At the CCSD(T)//ωB97X-D3(BJ) level, dissociative electron attachment to gas-phase SnCl2Br yielding Cl⁻ and SnClBr (remark: not checked against measurements) shows a thermodynamic threshold (T = 0 K) of -1.70 eV.
According to r2SCAN+rVV10, wurtzite ZnO containing 25 at.% calcium relative to total cations (unstressed, disorder represented by a single Zn36Ca12O48 quasirandom cell) (remark: not checked against measurements) has a lattice parameter a of 3.370 Å and a c-axis length of 5.200 Å.